First-principles data

compound & symmetry & system & theory & remark & result \\
\hline
non-crystalline In–Ga–Zn oxide with [In]:[Ga]:[Zn] = 10:1:1 & - & Ga atom (bonded to 4 O and 1 H; to 4 O without the defect; 1.64 Å from the defect) at an O vacancy holding two H (charge 0; as two H on metals; the missing O was bonded to 2 Ga and 1 Zn; nearest metals Ga at 1.6 Å, Ga at 2.1 Å, Zn at 2.1 Å, Ga at 3.2 Å and In at 3.5 Å) & r²SCAN & such values missed their lab check; a learned potential made the glass; includes a lasting rearrangement of the glass & ⁷¹Ga quadrupolar coupling constant C_Q -11.1 MHz; EFG asymmetry parameter η 0.31 \\
hydroxylated α-Al2O3(0001), with 15.3 bridging OH per nm² & - & band of the O-H stretch of hydrogen-bonded OH bonded to two Al (one mode per cell) at the reacting site before the step O-H* + Si(nPr)Cl3 → O-Si(nPr)Cl2* + HCl, 1.4 nm² cell & PBEsol & not checked against measurements; rough, from few k-points & sum of the two in-plane components of the infrared intensity per cell 700 km/mol \\
non-crystalline In–Ga–Zn oxide with [In]:[Ga]:[Zn] = 2:3:1 & - & O atom (bonded to 1 In, 1 Ga and 1 Zn at 1.87 to 2.14 Å), defect-free, quenched sample 8 & HSE06 on r2SCAN geometries & such values missed their lab check; a learned potential made the glass & C_Q(¹⁷O) 3.34 MHz \\
adsorbed CHCNH on Co/Si-terminated CoSi2(110) & - & - & rev-vdW-DF2 & this method missed its lab check & formation energy w.r.t. CH4(g) + NH3(g) + H2(g) 2.88 eV \\
substrate-free 1L 2H-MoSe2 with one Mg adatom & - & - & dielectric-dependent range-separated hybrid r2SCAN & such values missed their lab check & transition level ε(+1/+2) measured from the VBM -0.19 eV; transition level ε(+1/+2) measured down from the CBM 2.62 eV; vacuum-referenced (+2/+1) charge transition level -6.17 eV; transition level ε(0/+1) measured from the VBM 1.36 eV; donor ionization energy (0/+1) 1.08 eV; vacuum-referenced (+1/0) charge transition level -4.63 eV \\
m-HfO2 & - & defect pair of barium incorporated on the hafnium sublattice and tungsten incorporated on the hafnium sublattice, in its lowest form at each charge & HSE06 & the supercell may bias an open shell's anisotropy; it may have changed its form; not checked against measurements & strain-induced shift in formation energy under -2% in-plane biaxial strain on (001), q = -2, EF = E_VBM 664 meV \\
reaction chd* → cyclo[CH2CHCHCHCHCH]* + H* on Ir(111) precovered with 1.9 hfac per nm² & - & 1.61 nm² cell, chd: 1,3-cyclohexadiene, hfac: hexafluoroacetylacetonate & harmonic transition-state theory on RPBE//rev-vdW-DF2 & may be too fast, as any rise to the separated fragments isn't counted & log10 of the rate constant of the forward reaction in s⁻¹ at 200 °C 6.9; log10 of the rate constant of the forward reaction in s⁻¹ at 300 °C 8.0; log10 of the rate constant of the forward reaction in s⁻¹ at 400 °C 8.8 \\
H2* → 2 H* on Si-terminated tetragonal WSi2(112) with 8.0 Cl atoms per nm² preadsorbed & - & 1.24 nm² cell & harmonic transition-state theory on optB88-vdW//rev-vdW-DF2 & the same calculation in rev-vdW-DF2 missed its lab check on clean surfaces' barriers; the layer has a lower arrangement that the search missed; the surface itself rearranges; may include a further rebuilding of the surface; the saddle is mainly another motion than the bond's breaking & log10 of the reactive sticking probability at 300 °C, assuming no blocking by the layer -7.5 \\
Ti3SiC2 & P6_3/mmc, no. 194 & O bound to the Si vacancy, O next to 3 Ti & PBEsol on rescaled r2SCAN geometries & not checked against measurements; the lowest interstitial has a host atom off its site, which may take a high barrier to reach & interstitial O–vacancy binding energy without zero-point correction (positive = attractive) 1.18 eV; energy released when the vacancy captures an interstitial O atom (positive if exothermic, with r²SCAN zero-point correction) 1.17 eV \\
In-Ga-O in the amorphous phase (In:Ga at. ratio 1:2) & - & Ga atom (bonded to 4 O; 3.17 Å from the defect) at an O vacancy holding two H (charge 0; as two H on metals; the missing O was bonded to 2 Ga; nearest metals Ga at 1.7 Å, Ga at 1.9 Å, Ga at 2.6 Å, In at 3.4 Å and In at 3.5 Å) & HSE06 on r2SCAN geometries & such values missed their lab check; a learned potential made the glass; includes a lasting rearrangement of the glass & ⁷¹Ga quadrupolar coupling constant C_Q 18.1 MHz \\
aqueous conversion of [Pb(CH2N5)2(H2O)3] (roughly square pyramidal, singlet, ligand bound by 2 ring N) to [Pb(CH2N5)(CH3N5)(OH)] (trigonal pyramidal, singlet, ligand bound by 2 ring N, protonated at ring N) & - & balanced by liquid water; ligand, in any protonation state: 5-aminotetrazolate & LC-ωPBE-D3(BJ)/SMD//B3LYP-D4 with no outer waters & not checked against measurements & standard free energy change ΔG° at 25 °C -15.5 kJ mol⁻¹ \\
amorphous In-Ga-Zn oxide (In:Ga:Zn = 1:4:1) & - & Zn atom (bonded to 4 O; 2.09 Å from the defect) at an O vacancy (charge +2; the missing O was bonded to 2 Ga and 1 Zn; nearest metals Ga at 1.9 Å, Zn at 2.1 Å, Ga at 2.6 Å, Ga at 3.4 Å and Ga at 3.4 Å) & r²SCAN & not checked against measurements; a learned potential made the glass; includes a lasting rearrangement of the glass; without the cell's charged background, about 0.2 eV higher per unit of positive charge; with the core hole its sign may differ & initial-state Zn 1s core-level shift (CLS) from the mean Zn binding energy in the defect-free film 0.22 eV; ΔEB(Zn 1s, initial state) with respect to the same site in the defect-free cell 0.34 eV \\
BiSbTe3 & P2/m, no. 10 & gold interstitial, an ordered alloy & r2SCAN+rVV10 with HSE06 band edges + a hydrogenic model with r2SCAN's band mass & an unsure finite-size correction; a lower state may be missing; spin-orbit coupling matters here, and is left out; less sure for a partly filled d or f shell; this method missed its lab check & transition level ε(0/+1) measured from the VBM 0.60 eV; donor ionization energy (0/+1) 0.00 eV \\
amorphous Si2N2O (NH2: 1.7 nm⁻², OH: 3.4 nm⁻², NH: 3.4 nm⁻²) & - & surface O atom (bonded to Si, and to B of the adsorbate; 1.0 Å below the adsorbate-free surface's top heavy atom) beside intact adsorbed BCl3, coverage 0.85 per nm² & r2SCAN on r2SCAN+rVV10 geometries & one small patch, and a learned potential made the glass; the surface is metastable, as it has a lower form; a bond of the surface opens & initial-state Bader charge of O (no core hole) -1.63 e; Bader charge on O in the core-hole state, including the charge of the hole -0.93 e \\
cyclo[CH(SiCl2)CHCHCHCH]* -> (Cp)* + SiCl2* on Si-terminated Mo5Si3(110) & - & - & rev-vdW-DF2 & not checked against measurements & ΔE_rxn (species adsorbed separately) 0.33 eV \\
antipolar orthorhombic (Pbca) ZrO2 with Al on 3.12% of the cation sites and H on 1.56% of the anion sites & - & stress-free, one quasi-random Zr31AlO63H cell & r2SCAN+rVV10 & - & mean atomic charge of Al from Bader analysis 2.59 e; mean atomic charge of Zr from Bader analysis 2.69 e; mean atomic charge of H from Bader analysis -0.62 e; mean atomic charge of O from Bader analysis -1.35 e \\
a single Sb adatom at a B step (with a triangular microfacet) of Ru(0001) & - & - & r2SCAN+rVV10 & not checked against measurements; the slab's magnetism may be an artefact & energy change on adsorbing a free atom at the step's foot (negative if bound) -5.341 eV \\
O* on EtCp-precovered Mo(110) (2.3 EtCp/nm²) & - & 1.75 nm² cell & RPBE//rev-vdW-DF2 & the same calculation in rev-vdW-DF2 missed its lab check on clean surfaces; the clean surface's cell may differ in width & change in adsorption energy relative to the clean surface (positive = weaker binding) 0.26 eV \\
HfZrO4 & Pc, no. 7 & tantalum incorporated on the hafnium sublattice, polar orthorhombic phase, Hf and Zr in alternate (001) planes, charge -2, spin 1/2, about C1 symmetry, nucleus: O with 2 Hf at 2.13 to 2.26 Å and 2 Zr at 2.15 to 2.25 Å, 3.7 Å from the atom with the most spin & HSE06 & this charge is never the stable one & ¹⁷O principal hyperfine coupling constant (smallest in magnitude) -5.09 MHz; principal component of A(¹⁷O) with the second-largest magnitude -5.21 MHz; ¹⁷O HFC principal value Aii (greatest in magnitude) -9.48 MHz; core contribution to the ¹⁷O Fermi contact term 0.79 MHz \\
Al-terminated Ni2Al3(10-11) with an adlayer of CH3C & - & 1.21 nm² cell & rev-vdW-DF2 & the surface itself rearranges; a forced packing, past saturation & Φ at 9.9 adsorbates per nm² 3.98 eV; mean net charge per adsorbate from Bader analysis, coverage 9.9 per nm² -1.98 e \\
α-cristobalite SiO2(101) slab with single (Q3) silanols at a coverage of 4.9 nm⁻² & - & surface O atom (bonded to H and Si, and to La of the adsorbate; donating an H bond to O; 0.1 Å above the adsorbate-free surface's top heavy atom) beside intact adsorbed La(iPrCp)3, coverage 0.61 per nm² & r2SCAN ΔSCF on r2SCAN+rVV10 geometries & its lab check passed, but had no case like this & O 1s core ionization energy (relative to the vacuum level of the surface with no adsorbate, calibrated using one experimental peak) 538.65 eV; oxygen 1s core-electron binding energy shift (ΔCEBE) from the same level in the substrate 0.68 eV; initial-state O 1s chemical shift referenced to the substrate signal 0.70 eV; final-state contribution to the O 1s core-level shift relative to the substrate peak -0.02 eV \\
OH adsorbed on fluorinated bixbyite Y2O3(111) with 9.3 F per nm² & - & coverage 0.52 per nm², intact & r2SCAN+rVV10 & a self-trapped state could be lower; the gap nearly closes, so it's sensitive to the cell and method; one of several forms of this termination; a bond of the surface opens & surface deformation energy 3.10 eV; ΔE_def of the adsorbate 0.01 eV; ΔE_int of the deformed adsorbate and slab -4.63 eV; adsorption energy contribution from nonlocal vdW correlation -0.10 eV; change in zero-point energy upon adsorption 0.15 eV; ω_max of the adsorbate (harmonic) 3597 cm-1 \\
(111)-oriented polar orthorhombic ZrO2 (space group Pca2_1) between short-circuited (0001)-oriented ruthenium electrodes & - & 6 cation planes thick, hcp Ru strained to fit the film, abrupt single-domain model, polarization counted from cubic fluorite, with 1/2 O added for each outermost cation at its top interface, polarized toward the top interface & LDA on r2SCAN+rVV10 geometries & not checked against measurements & ΔΦBn (top interface, vs. stoichiometric interface) 0.32 eV \\
diamond cubic Si & - & defect pair of a platinum substitutional and a sulfur substitutional, net spin 1 μB at charge +1 and 2 μB at charge 0 & r²SCAN & the spin is unsure; other motions may carry the capture; from an extrapolated curve; such barriers missed their lab check, and real ones can be far lower & Marcus-theory energy barrier to hole capture, initial charge 0 0.42 eV \\